First-principles data

- Fe2TeSO8F2 (C2): PBE (remark: not the ground state; doubtful: it includes the strain energy of another functional's geometry) energy of mixing from FeTeO4F and FeSO4F in the C2/c structure 14.15 meV/atom